Calculated properties

With r2SCAN+rVV10//rev-vdW-DF2, we obtain for the BH2/Rh(100) adsorption system (remark: the same calculation in rev-vdW-DF2 missed its lab check) a formation energy (against BH3(g) and H2(g)) of -3.18 eV.

Calculations on boundary diffusion of Cl along the Σ13 (431)[-111] symmetric tilt GB in body-centered cubic Mo with RPBE (remark: the same calculation in r2SCAN missed its lab check) yield an activation energy including any defect formation (along [-111]) of 0.75 eV, an activation energy including any defect formation (along [2-57]) of 2.27 eV, an activation energy in the easiest direction minus the bulk's of -2.25 eV and an activation energy in the easiest direction minus the bulk's, plus the segregation energy of -3.65 eV.

With r2SCAN+rVV10, we obtain for an unsupported (100) nanosheet comprising 8 cationic layers of t-Hf0.5Zr0.5O2 (P42/nmc) (indices based on a 3.6 × 3.6 × 5.2 Å unit cell, layered Hf/Zr ordering, 1 adsorbed HF per face, 37 Å² surface cell) (remark: not checked against measurements; the bare film is only metastable; it may have no barrier to the lower form; only metastable) an energy change from the bare film (per HF taken up, negative if favorable) of -2.917 eV.

Calculations on gaseous P(NEt2)2(OH)⁺ (doublet, cation of: bis(diethylamino)(hydroxy)phosphine) with ωB97X-D3(BJ) yield a highest Hirshfeld spin population on one diethylamido ligand of 0.34 and a Hirshfeld spin population on the hydroxo ligand of 0.09.